First-principles data

Task: estimate the PBEsol result for Cu5AlZnGa (Fmm2) (remark: doubtful: the cell and its end members may not have kept one structure).
Answer: energy of mixing from Cu5Zn2Ga and Cu5Al2Ga in the I4/mmm structure -2.007 meV/atom